First-principles data

## amorphous In-Ga-Zn-O (In:Ga:Zn = 2:1:3), O atom (neighbours Ga at 1.93 Å (which has 4 O), In at 2.08 Å (5 O), In at 2.23 Å (6 O); 1.95 Å from the defect) at an O vacancy (charge +2; the missing O was bonded to 3 In and 1 Zn; nearest metals In at 2.1 Å, In at 2.4 Å, In at 2.7 Å, Zn at 2.8 Å and Zn at 3.4 Å)
r²SCAN with half a core hole results
remark: such values missed their lab check; a learned potential made the glass; includes a lasting rearrangement of the glass
O K-edge absorption onset shift relative to the same atom without the defect: -0.86 eV
E_centroid(with defect) − E_centroid(without defect) for the same atom's O K-edge absorption: -0.34 eV

## amorphous In-Ga oxide (In:Ga = 1:1), O atom (of those within 4 Å) whose 1s level changes most at an O vacancy (charge +2)
LAK with a full core hole on r²SCAN geometries results
remark: such values missed their lab check; a learned potential made the glass; some sites aren't minima in HSE06; some sites include a lasting rearrangement of the glass
shift in the O K-edge absorption threshold from that of the same atom with no defect, average of the 10 sites with bonds to 2 indium and 1 gallium atoms: -0.21 eV
shift in the O K-edge absorption threshold from that of the same atom with no defect, average of the 3 sites with bonds to 2 indium and 2 gallium atoms: 0.13 eV
mean change in the O K-edge absorption threshold of each atom on introducing the defect, over the 3 O atoms bonded to 3 In: -0.46 eV
shift in the O K-edge absorption threshold from that of the same atom with no defect, average of the 9 sites with bonds to 3 indium and 1 gallium atoms: 0.10 eV
mean change in the O K-edge absorption threshold of each atom on introducing the defect, over the 3 O atoms bonded to 4 In: 0.11 eV
shift in the O K-edge absorption threshold from that of the same atom with no defect, average of the 9 sites with bonds to 1 indium and 2 gallium atoms: -0.05 eV